Simulation summary

A substitutional W impurity at the Ga site in beta-gallium oxide (No. 12) (charge 0, spin 3/2, on the Ga site with 6 O at a mean 2.00 Å, about Cs symmetry, nucleus: Ga with 4 O at 1.83 to 1.86 Å, 3.36 Å from the atom with the most spin, mean of 2 alike) was studied in DD-PBE0 on HSE06 geometries, where its nuclear quadrupole coupling constant (NQCC) of gallium-69 equals 14.6 MHz and its Voronoi atomic spin population ρ equals 0.006 electrons.
Within HSE06, a vacant N site complexed with a substitutional S impurity at the N site in alpha-gallium nitride (charge +1, spin 1/2, about C1 symmetry, nucleus: Ga with 3 N at 1.95 to 1.96 Å and 1 Ga at 2.62 Å, 3.27 Å from the atom with the most spin) is found to have a nuclear quadrupole coupling constant (NQCC) of gallium-69 of 31.2 MHz, an EFG asymmetry parameter η of 0.07, a Voronoi atomic spin population ρ of 0.097 electrons, a site-projected net spin of s character (PAW sphere) of 0.021 electrons, a p-orbital spin population in the atom's PAW sphere of 0.034 electrons and a d contribution to the site's PAW-sphere spin magnetisation of 0.012 electrons.